Calculated properties

LDA run on NiCdZn2 (space group P4/mmm) finished: near-Fermi-level density of states (DOS, window half-width ≈ 0.2 eV) = 0.381 states/eV per atom
vdW-DF-C09 run on Mg7Li (space group P-6m2), biaxially strained by -1.5% in the (0001) plane, cell otherwise fixed finished: near-Fermi-level density of states (DOS, window half-width ≈ 0.2 eV) = 0.380 states/eV per atom, ΔE vs. the undeformed cell = 2.858 meV/atom, mean in-plane stress (negative in compression) = -1.421 GPa
LDA run on Mn2S3 (space group R-3c) (remark: not the ground state; doubtful) finished: near-Fermi-level density of states (DOS, window half-width ≈ 0.2 eV) = 0.446 states/eV per atom, spin polarization ratio near the Fermi energy = -72.50 %
PBE+U run on PtSnO2 (space group R-3m) finished: near-Fermi-level density of states (DOS, window half-width ≈ 0.2 eV) = 0.386 states/eV per atom, mean Fermi velocity ⟨v_F⟩ = 4.965 10⁵ m/s